{"compound": "CsBeAs", "space_group": "C2/m, monoclinic", "method": "TASK", "remark": "doubtful", "hole conductivity effective mass (directional harmonic mean) [mₑ]": 0.422}